- beta-NaFeO2-type magnesium silicon nitride, -1% uniaxial strain along [100]: GGA-PBE E(ε) − E(0) 0.844 meV atom⁻¹, σ$_{uniaxial}$ (tensile > 0) -2.399 GPa
- monoclinic Mo$_{5}$Nb$_{3}$N$_{8}$ (Cm, #8), +1.6% uniaxial strain along [100], other dimensions held: GGA-PBE E(ε) − E(0) 3.834 meV atom⁻¹, σ$_{uniaxial}$ (tensile > 0) 7.479 GPa